Computed values

When Na2CrF4 (P21/c) is calculated with r2SCAN+U, the shear modulus is 23.6 GPa, the Young's modulus is 61.3 GPa, the Poisson ratio is 0.30, the density is 3.26 g/cm³, the hydrostatic bulk modulus is 49.4 GPa and the universal anisotropy index is 0.65.
We ran DFT (r2SCAN) on V4Mn3Fe (Pmmm) and found that its mean Bader charge (V) is 0.63 e, its mean Bader charge (Mn) is -0.57 e and its mean Bader charge (Fe) is -0.81 e.
When Zr2NbMoC4 (R3m) is calculated with DFT (r2SCAN), the formation energy is -0.6 eV/atom.
When C32H30Ag2N4O8 (P-1) is calculated with r2SCAN+rVV10, the elastic constant (C24) is 0.2 GPa, the elastic constant (C25) is -1.6 GPa, the elastic constant (C26) is 3.0 GPa, the elastic constant (C34) is -3.5 GPa, the elastic constant (C35) is -23.6 GPa and the elastic constant (C36) is 4.7 GPa.
We ran DFT (r2SCAN) on Co7Ni2Ir (C2/m) and found that its states at the Fermi level is 0.98 per eV per atom.
When CrNi6Pt2 (C2/m) is calculated with DFT (r2SCAN), the volume is 12 Å³/atom.
We ran DFT (r2SCAN) on K5La4Si4O16F (I-4) and found that its electrons per atom (filled shells, Si 3p) is 0.9, its band centre from the valence band top (filled shells, Si 3p) is -3.27 eV, its electrons per atom (filled shells, O 2p) is 5.1, its band centre from the valence band top (filled shells, O 2p) is -1.69 eV, its electrons per atom (filled shells, F 2p) is 5.6 and its band centre from the valence band top (filled shells, F 2p) is -2.92 eV.
We ran r2SCAN+rVV10 on Ba2HfSeS3 (Immm) and found that its mean Bader basin volume (Ba) is 28.3 Å³, its mean Bader basin volume (Hf) is 11.9 Å³, its mean Bader basin volume (Se) is 29.0 Å³ and its mean Bader basin volume (S) is 33.8 Å³.